Computed values

DFT (PBEsol) gives Y₄SeO₃F₄ [I4mm, no. 107] a frequency of the highest optical mode at Γ in the computed cell of 488.9 cm⁻¹.
DFT (PBEsol) gives Nb₆IrPt [Pm3̄, no. 200] a formation energy of -0.44 eV atom⁻¹.
DFT (PBEsol) predicts that BaPt2As2 [I4/mmm] has a room-temperature resistivity of 22.0 micro-ohm cm.
r2SCAN+rVV10 predicts that BaNiCl₆ [R3̄m, no. 166] has a V/N of 23.7 Å^3/atom.
rVV10 gives MgBeC₄ [Cmmm, no. 65] a V/N of 11.6 Å^3/atom.
MACE-MPA-0 (machine-learned potential) predicts that GaSbO₄ [P2₁/c, no. 14] has a compression modulus of 176 GPa.
DFT (r2SCAN) predicts that Ti₂WAl₃ [R3̄m, no. 166] has a ρ_0 × λ (∥ c) of 8.973 10⁻¹⁶ Ω m².
DFT (LDA) gives NaPd₂H [Fd3̄m, no. 227] a V/N of 15.0 Å^3/atom.